First-principles data

RuNbO<sub>4</sub> (space group C2/m, monoclinic) was studied in DFT-r2SCAN (remark: the magnetic order is undecided), where its largest atomic moment equals 0.64 μB, its magnetisation equals 0.17 T, its size of the spin polarisation at Fermi level equals 96 % and its lead of parallel spins over the best other order equals -0.7 meV per magnetic atom.

CuPt-ordered GaAlAs<sub>2</sub> (space group R3m, rhombohedral) was studied in r2SCAN+rVV10 (remark: without LO-TO splitting), where its highest zone-center phonon equals 367 cm-1.

Within r2SCAN with the coupling to phonons, Hf<sub>2</sub>SnC MAX phase (space group P6<sub>3</sub>/mmc, hexagonal) is found to have a Sommerfeld coefficient γ in r2SCAN of 5.18 mJ/(mol K²).

Pt<sub>3</sub>Te<sub>2</sub> (space group Cmcm, orthorhombic) was studied in r2SCAN, from the optical spectrum, where its plasma energy of the free electrons equals 4.87 eV.

Within r2SCAN+rVV10, Bi<sub>3</sub>AsTe<sub>6</sub> (space group Pm, monoclinic) is found to have a density of 7.29 g/cm³, an energy above competing phases of 17 meV/atom and a cohesive energy of 2.76 eV/atom.

Sc<sub>2</sub>O (space group R-3m, rhombohedral) was studied in r2SCAN+rVV10, from the optical spectrum, where its plasma energy of the free electrons equals 3.21 eV.

The (103) surface of Nb2Pd (space group I4/mmm) was studied in DFT-r2SCAN, where its work function equals 4.17 eV.

Within DFT-HSE06, RbSO2F (space group P21/m) is found to have a calculated least direct gap of 5.52 eV.